DFT results

Y2ZrCo2 [#71]
functional: PET-OMat-S (machine-learned potential)
shear modulus (Hill average): 32.15 GPa
Young's modulus (Hill average): 85.78 GPa
Poisson's ratio (Hill average): 0.334
longitudinal speed of sound in a polycrystal: 4.539 km/s
transverse speed of sound in a polycrystal: 2.266 km/s
elastic Debye temperature: 276.5 K